Calculated properties

compound; symmetry; system; method; density of states within about 0.2 eV of the Fermi level [states/eV per atom]; energy relative to the unstrained cell [meV/atom]; mean in-plane stress, positive in tension [GPa]
Au3Pt2; R-3m, No. 166; -2% equibiaxial strain in (0001); PBEsol; 0.429; 14.34; -7.462